DFT results

Calculations on copper germanium sulfide [Cm, no. 8] with DFT (r2SCAN) yield a lattice parameter a of 6.469 Å, a unit cell dimension b of 11.10 Å, a cell length c of 3.748 Å, a ρ of 4.477 g/cc, an avg. NN distance r_NN of 2.246 Å and an average distance between Cu and its 4 nearest neighbours of 2.282 Å. Experimentally, Cu2GeS3 (low-temperature) has a density of 4.46 g/cm³.

Calculations on Ni at the Al position (Ni_Al) (site 2 of 2) in LaIrAl2 [R3m, no. 160] (1 of 16 replaced) with DFT (r2SCAN) yield a lattice parameter a of 4.362 Å, a cell length c of 15.82 Å, an average bond length at the dopant site (6 nearest neighbors) of 2.604 Å and a relative change in volume per atom of -1.352 %.

With DFT (PBEsol), we obtain for a thin (100)-oriented layer of Ba2PtPd (roughly 11 angstroms thick, using the ordered phase's crystallographic axes) a lattice parameter a of 4.615 Å, a unit cell dimension b of 8.711 Å, an avg. NN distance r_NN of 2.909 Å and a distance between the outermost atomic planes of 8.973 Å.

Calculations on Sb at the Sn position (Sb_Sn) in Ca3ZnAl3Sn2 [P31m, no. 157] (1 of 12 replaced) with DFT (r2SCAN) yield a lattice parameter a of 7.361 Å, a cell length c of 4.463 Å, an average bond length at the dopant site (9 nearest neighbors) of 3.106 Å and a relative change in volume per atom of 0.218 %.

With DFT (r2SCAN), we obtain for Pb at the Tl position (Pb_Tl) in TlBiSSe [R3m, no. 160] (1 of 7 replaced) a lattice parameter a of 4.204 Å, a cell length c of 22.47 Å, an average bond length at the dopant site (6 nearest neighbors) of 3.116 Å and a relative change in volume per atom of -0.207 %.

With DFT (r2SCAN), we obtain for Mg3Cd2Zn3S8 [Pm, no. 6] a lattice parameter a of 6.876 Å, a unit cell dimension b of 3.966 Å and a cell length c of 13.00 Å.

Calculations on Mg at the Zn position (Mg_Zn) in zinc hexafluorotitanate [R-3, no. 148] (1 of 4 replaced) with DFT (r2SCAN) (remark: doubtful) yield a lattice parameter a of 5.168 Å and a relative change in volume per atom of 0.506 %.

With DFT (r2SCAN), we obtain for ordered Ga0.75Al0.25Sb [Pm, no. 6] a lattice parameter a of 7.140 Å, a unit cell dimension b of 4.334 Å and a cell length c of 7.494 Å.

Calculations on cadmium diarsenide [I4_122, no. 98] with DFT (r2SCAN) yield a lattice parameter a of 8.052 Å and a cell length c of 4.711 Å. Experimentally, CdAs2 (I4122) has a = 7.954, c = 4.678 Å (tetragonal, 300 K).

With DFT (r2SCAN), we obtain for As at the Sb position (As_Sb) (site 1 of 2) in Ca8Sb5Te [I-4, no. 82] (1 of 10 replaced) a lattice parameter a of 9.413 Å, a cell length c of 9.473 Å, an average bond length at the dopant site (8 nearest neighbors) of 3.172 Å and a relative change in volume per atom of -1.366 %.

With DFT (r2SCAN), we obtain for a 2D sheet of TiSn2Pt2Se10 a lattice parameter a of 3.740 Å, a unit cell dimension b of 32.34 Å and a distance between the outermost atomic planes of 3.177 Å.

Calculations on Ga at the Ge position (Ga_Ge) in BaSrPtGe [R3m, no. 160] (1 of 7 replaced) with DFT (r2SCAN) (remark: doubtful: the k-mesh, or the interpolation on it, may be too coarse) yield a lattice parameter a of 4.446 Å, a cell length c of 25.55 Å, an average bond length at the dopant site (3 nearest neighbors) of 2.540 Å and a relative change in volume per atom of -0.540 %.

With DFT (r2SCAN), we obtain for LaPdTl [P31m, no. 157] a lattice parameter a of 7.974 Å and a cell length c of 4.024 Å.

With DFT (r2SCAN), we obtain for rubidium hydrosulfide [R3m, no. 160] a lattice parameter a of 5.213 Å and a cell length c of 10.15 Å.

Calculations on Co at the Ni position (Co_Ni) (next to 6 Ir, 2 Ni and 4 Zr) in Zr2Ir3Ni3 [Pmmm, no. 47] (1 of 12 replaced) with DFT (r2SCAN) yield a lattice parameter a of 3.869 Å, a unit cell dimension b of 3.883 Å, a cell length c of 7.607 Å, an average bond length at the dopant site (12 nearest neighbors) of 2.717 Å and a relative change in volume per atom of -0.077 %.

Calculations on B at the Ga position (B_Ga) (site 5 of 5) in Ga7AlP6As2 [Cmm2, no. 35] (14.3% B-doped) with hybrid DFT (HSE06) yield a lattice parameter a of 7.648 Å, a unit cell dimension b of 7.648 Å, a cell length c of 10.77 Å, an average bond length at the dopant site (4 nearest neighbors) of 2.054 Å and a relative change in volume per atom of -6.358 %.

With DFT (r2SCAN), we obtain for Sn at the Al position (Sn_Al) (2-fold site) in BaNi2Al9 [P6/mmm, no. 191] (1 of 18 replaced) a lattice parameter a of 7.973 Å, a cell length c of 3.974 Å, an average bond length at the dopant site (2 nearest neighbors) of 2.409 Å and a relative change in volume per atom of 2.688 %.

With DFT (r2SCAN), we obtain for Nb at the Ta position (Nb_Ta) in Mg3TaPd4 [P4/mmm, no. 123] (1 of 4 replaced) a lattice parameter a of 2.954 Å, a cell length c of 14.43 Å, an average bond length at the dopant site (12 nearest neighbors) of 2.864 Å and a relative change in volume per atom of -0.010 %.

Calculations on S at the Te position (S_Te) in Sc6CuTe2 [P-62m, no. 189] (1 of 6 replaced) with DFT (r2SCAN) yield a lattice parameter a of 7.704 Å, a cell length c of 3.749 Å, an average bond length at the dopant site (9 nearest neighbors) of 2.912 Å and a relative change in volume per atom of -2.368 %.

With DFT (PBEsol), we obtain for Zn at the Cu position (Zn_Cu) in Ca4Cu [P-42_1c, no. 114] (12.5% Zn-doped) a lattice parameter a of 6.732 Å, a cell length c of 7.250 Å, an average bond length at the dopant site (8 nearest neighbors) of 3.169 Å and a relative change in volume per atom of 0.539 %.

Calculations on Au4Cu [I4/mmm, no. 139] with DFT (r2SCAN) yield a lattice parameter a of 2.881 Å, a cell length c of 19.68 Å, a ρ of 17.31 g/cc, an avg. NN distance r_NN of 2.759 Å and a min. internuclear distance of 2.677 Å.

Calculations on ordered ZnS0.2Se0.8 [I-4, no. 82] with DFT (PBEsol) yield a lattice parameter a of 8.823 Å, a cell length c of 5.583 Å, a ρ of 5.157 g/cc, an avg. NN distance r_NN of 2.383 Å and an average distance between Zn and its 4 nearest neighbours of 2.417 Å.

Calculations on Ir2NiGa [Fm-3m, no. 225] with DFT (r2SCAN) yield a lattice parameter a of 5.957 Å.

Calculations on Sn at the Au position (Sn_Au) in CuAuO2 [I4_122, no. 98] (1 of 8 replaced) with DFT (r2SCAN) yield a lattice parameter a of 4.400 Å, a cell length c of 10.62 Å, an average bond length at the dopant site (4 nearest neighbors) of 2.151 Å and a relative change in volume per atom of 0.537 %.

Calculations on Al at the Si position (Al_Si) in SiBiSe3 [R-3, no. 148] (1 of 6 replaced) with r2SCAN+D3(BJ) yield a lattice parameter a of 6.789 Å, a cell length c of 20.40 Å, an average bond length at the dopant site (4 nearest neighbors) of 2.397 Å and a relative change in volume per atom of -0.654 %.

With DFT (r2SCAN), we obtain for ordered InP0.5As0.5 [P4/mmm, no. 123] a lattice parameter a of 3.952 Å and a cell length c of 5.590 Å.

Calculations on Ni at the Co position (Ni_Co) in FeCoB2 [Amm2, no. 38] (+2% biaxial strain in the (100) plane (indexed on the ordered cell), 25% Ni doping) with DFT (PBEsol) yield a lattice parameter a of 2.942 Å, a unit cell dimension b of 2.887 Å, a cell length c of 7.401 Å, an average bond length at the dopant site (7 nearest neighbors) of 2.149 Å and a relative change in volume per atom of 0.177 %.

Calculations on Zr at the Cr position (Zr_Cr) in TiCr2 [Fd-3m, no. 227] (1 of 16 replaced) with DFT (r2SCAN) yield a lattice parameter a of 6.900 Å, an average bond length at the dopant site (6 nearest neighbors) of 2.564 Å and a relative change in volume per atom of 3.417 %.

With DFT (r2SCAN), we obtain for Hf at the Ti position (Hf_Ti) (site 1 of 7) in Ti7WC6N2 [Pm, no. 6] (1 of 14 replaced) a lattice parameter a of 5.298 Å, a unit cell dimension b of 3.059 Å, a cell length c of 10.15 Å, an average bond length at the dopant site (6 nearest neighbors) of 2.224 Å and a relative change in volume per atom of 1.565 %.

With DFT (r2SCAN), we obtain for Cd substituting for Cu in Ca3Mg2Cu2As4 [P-3m1] (1 in 6) a lattice parameter a of 4.264 Å, a cell length c of 15.18 Å, an average bond length at the dopant site (3 nearest neighbors) of 2.607 Å and a relative change in volume per atom of 2.137 %.

With DFT (r2SCAN), we obtain for C substituting for N (next to 3 Nb and 3 Zr) in HfZrNb2N4 [P-6m2] (1 in 16) a lattice parameter a of 3.061 Å, a cell length c of 11.09 Å, an average bond length at the dopant site (6 nearest neighbors) of 2.239 Å and a relative change in volume per atom of 0.370 %.

With DFT (PBEsol), we obtain for chalcopyrite copper aluminum diselenide [I-42d, no. 122] a lattice parameter a of 5.555 Å and a cell length c of 11.03 Å. When it is measured, a = 5.617, c = 10.92 Å (chalcopyrite, 298 K).